[r2SCAN meta-GGA] Ni2Al3 [P-3m1], D513 structure, in shear on (10-11) along [-12-10], other stresses relaxed (remark: not checked against measurements; the indices depend on the axes' setting, which may be turned 180° about c from the usual one): engineering shear strain γm corresponding to the stress maximum = 28 %
[DFT (PBEsol)] PtAl2 [Fm-3m], fluorite-type structure, in shear on (001) along [110], other stresses relaxed (remark: not checked against measurements; in r2SCAN an instability sets in before the peak; the crystal gives way abruptly): engineering shear strain γm corresponding to the stress maximum = 33.2 %
[RPBE] dipalladium silicide [P-62m], Fe2P-type phase, under pure shear stress on (01-10) along [0001] (remark: not checked against measurements; in r2SCAN an instability sets in before the peak): engineering shear strain γm corresponding to the stress maximum = 16.7 %
[DFT (PBEsol)] AuSn [P63/mmc], NiAs-type structure, in shear on (10-10) along [-12-10], other stresses relaxed (remark: not checked against measurements; in r2SCAN an instability sets in before the peak): engineering shear strain γm corresponding to the stress maximum = 35 %
[DFT (PBEsol)] niobium(III) nitride [Fm-3m], sheared along [1-10] on (111), cell otherwise free to relax (remark: not checked against measurements; in r2SCAN the structure is unstable, or nearly so, even before it's strained; earlier instabilities weren't tested): engineering shear strain γm corresponding to the stress maximum = 10.5 %
[DFT (PBEsol)] diindium trioxide [Ia-3], cubic bixbyite under relaxed (011)[100] shear (remark: not checked against measurements; earlier instabilities weren't tested): engineering shear strain γm corresponding to the stress maximum = 24.5 %
[r2SCAN meta-GGA] molybdenum monophosphide [P-6m2], WC-type phase, under pure shear stress on (10-10) along [-12-10] (remark: not checked against measurements): engineering shear strain γm corresponding to the stress maximum = 21 %
[r2SCAN meta-GGA] burnt lime [Fm-3m], sheared along [110] on (001), cell otherwise free to relax (remark: not checked against measurements): engineering shear strain γm corresponding to the stress maximum = 28 %
[RPBE] TaN [P-62m], ε-phase structure, in shear on (01-10) along [2-1-10], other stresses relaxed (remark: not checked against measurements): engineering shear strain γm corresponding to the stress maximum = 25.4 %
[rev-vdW-DF2] tungsten(IV) sulfide [P63/mmc], 2H phase, sheared along [-12-10] on (10-10), remaining stresses zero (remark: not checked against measurements; in r2SCAN+rVV10 an instability sets in before the peak): engineering shear strain γm corresponding to the stress maximum = 21 %
[r2SCAN meta-GGA] cadmium(II) selenide [P63mc], hexagonal wurtzite, shear plane (10-10), shear direction [-12-10], cell otherwise free to deform (remark: not checked against measurements): engineering shear strain γm corresponding to the stress maximum = 28 %
[r2SCAN meta-GGA] wolfram [Pm-3n], A15, [110](001) shear, all other σij = 0 (remark: not checked against measurements; the structure may change to another form before the highest stress; in r2SCAN an instability sets in before the peak): engineering shear strain γm corresponding to the stress maximum = 42 %
[r2SCAN meta-GGA] scandium trialuminide [Pm-3m], AuCu₃-type structure, shear strain on (001) in [100], with all other stresses allowed to relax (remark: not checked against measurements; in r2SCAN an instability sets in before the peak; the crystal gives way abruptly): engineering shear strain γm corresponding to the stress maximum = 29.8 %
[r2SCAN meta-GGA] cobalt disilicide [Fm-3m], fluorite phase, (111)[11-2] shear deformation with the remaining strain components free to relax (remark: not checked against measurements; in r2SCAN an instability sets in before the peak): engineering shear strain γm corresponding to the stress maximum = 31.5 %
[r2SCAN meta-GGA] hafnium disilicide [Cmcm], C49 structure, axes c < a < b, in shear on (010) along [100], other stresses relaxed (remark: not checked against measurements): engineering shear strain γm corresponding to the stress maximum = 21 %
[optB88-vdW] stannic sulfide [P-3m1], 1T, shear along [1-100] on (0001), with the other stress components fully relaxed (remark: not checked against measurements; the indices depend on the axes' setting, which may be turned 180° about c from the usual one): engineering shear strain γm corresponding to the stress maximum = 8.8 %